First-principles data

* Cs3AgMg2Br8 [P-3m1]: r2SCAN+rVV10 hole effective mass in the ab plane 3.1 m₀, hole eff. mass (c direction) 35 m₀
* MgAuF6 [C2/c]: DFT (r2SCAN) hole eff. mass (15° from [10−1]) 35 m₀, hole mass along the b-axis 39 m₀
* SnHPO4 [P21/c]: r2SCAN+rVV10 hole mass along the b-axis 0.95 m₀, m_h at 7° to the (001) plane normal 0.98 m₀, effective mass of holes at 7° to the a-axis 4.7 m₀
* Ca2ScTaN4 [P2/m]: DFT (r2SCAN) hole mass along the b-axis 0.29 m₀, hole effective mass at 6° from the normal to the bc plane 0.54 m₀, hole effective mass at 6° from the c axis 0.95 m₀
* Sr3CaN2Cl2 [Cm]: DFT (r2SCAN) hole mass along the b-axis 9.8 m₀, hole effective mass at 3° from the c axis 10 m₀
* NaAc2OsO6 [P21/c]: DFT (r2SCAN) hole eff. mass (26° from [101]) 2.6 m₀, hole mass along the b-axis 4.7 m₀, hole eff. mass (9° from [10−1]) 7.0 m₀
* C28H16N4O2S2 [P-1]: r2SCAN+rVV10 m_h at 9° to the (001) plane normal 1.9 m₀, effective mass of holes at 9° to the a-axis 4.0 m₀, hole mass 2° off the (010) normal 26 m₀
* K2PbMgO4 [P2/m]: DFT (r2SCAN) effective mass of holes at 11° to the a-axis 1.2 m₀, m_h at 11° to the (001) plane normal 4.1 m₀, hole mass along the b-axis 4.1 m₀
* UH12C8O6 [P-1]: r2SCAN+rVV10 hole eff. mass (24° from [11−1]) 0.79 m₀, effective mass of holes at 7° to the a-axis 3.6 m₀
* CuI [P-3m1]: r2SCAN+rVV10 hole effective mass in the ab plane 2.0 m₀, hole eff. mass (c direction) 3.0 m₀; vs measured: CuI (γ, F-43m): hole mass 1.4 m_e
* CaCe2S2F4 [I4/mmm]: DFT (r2SCAN) hole effective mass in the ab plane 2.1 m₀
* YAgF4 [I41md]: DFT (r2SCAN) hole effective mass in the ab plane 15 m₀, hole eff. mass (c direction) 11 m₀
* MgCoCl4 [P2/m]: r2SCAN+U+rVV10 hole mass along the b-axis 0.65 m₀, hole eff. mass (c direction) 9.8 m₀
* Sr4V2O4(Se2O5)(SeO3)4 [Fdd2]: DFT (r2SCAN) hole eff. mass (c direction) 5.6 m₀, a-axis hole effective mass 8.7 m₀, hole mass along the b-axis 8.8 m₀
* Ra2CmMoO6 [I4/mmm]: r2SCAN+U hole effective mass in the ab plane 1.2 m₀
* Ca5Nb4O15 [P-3m1]: DFT (r2SCAN) hole effective mass in the ab plane 2.8 m₀, hole eff. mass (c direction) 5.7 m₀